First-principles data

With rev-vdW-DF2, we obtain for the reaction Mo(NH3)F5* → Mo(NH3)F4* + F* on Mo/N-terminated β-Mo2N(001) a Mo-F separation at the saddle point for the dissociating bond of 2.62 Å, a magnitude of the imaginary frequency at the transition state in the rigid-slab approximation of 167 cm^-1, a transition-state net Bader charge of the adsorbate of -1.43 e and a zero-point energy correction to the forward activation energy of -0.03 eV.
Calculations on MoOF* → MoO* + F* on Mo(321) with rev-vdW-DF2 yield a Mo-F separation at the saddle point for the dissociating bond of 2.79 Å, a magnitude of the imaginary frequency at the transition state in the rigid-slab approximation of 146 cm^-1, a transition-state net Bader charge of the adsorbate of -1.42 e and a zero-point energy correction to the forward activation energy of -0.03 eV.
Calculations on MoF$_6$* + SiCl$_3$* → MoF$_5$* + SiCl$_3$F* on Mo$_3$Si(110) (Si termination) with rev-vdW-DF2 (remark: the saddle is only one stage's, and another may be higher; DFT didn't follow the whole path) yield a Mo-F separation at the saddle point for the dissociating bond of 1.94 Å, a F···Si distance in the TS geometry (bond making) of 2.41 Å, a magnitude of the imaginary frequency at the transition state in the rigid-slab approximation of 98 cm^-1, a transition-state net Bader charge of the adsorbate of -2.00 e and a zero-point energy correction to the forward activation energy of 0.03 eV.